ScNiAl [P31m], Ga incorporated on the Al sublattice (Ga_Al), 1 in 9 by HSE06 → mean density of states in a window of roughly ±0.4 eV centred on E_F 0.518 states/eV per atom
Pt2Ni2Cu2Al9 [P-3m1], neutral Al-site vacancy (V_Al) (next to 6 Al, 4 Cu and 1 Pt), 45-atom cell by HSE06 → mean density of states in a window of roughly ±0.4 eV centred on E_F 0.195 states/eV per atom
Ta7Mo [R-3m] by r2SCAN → mean density of states in a window of roughly ±0.4 eV centred on E_F 1.071 states/eV per atom
MgPd2Zn [I4/mmm] by PBEsol → mean density of states in a window of roughly ±0.4 eV centred on E_F 0.253 states/eV per atom
Ta2Nb3VC3 [P3m1] by WC → mean density of states in a window of roughly ±0.4 eV centred on E_F 0.469 states/eV per atom
Sr4BiTe3 [Pm-3m], neutral antisite Bi on the Sr sublattice (Bi_Sr) (next to 6 Te), 32-atom cell by r2SCAN+SOC → mean density of states in a window of roughly ±0.4 eV centred on E_F 0.383 states/eV per atom
PdCr2Te4 [I41/amd], neutral Cr-site vacancy (V_Cr), 28-atom cell by mTASK → mean density of states in a window of roughly ±0.4 eV centred on E_F 0.486 states/eV per atom, spin polarization near the Fermi level -18.26 %, total spin moment per cell 20.02 μB, largest atomic spin magnetic moment 3.734 μB
In3Te4 [R-3m] by rVV10 → mean density of states in a window of roughly ±0.4 eV centred on E_F 0.313 states/eV per atom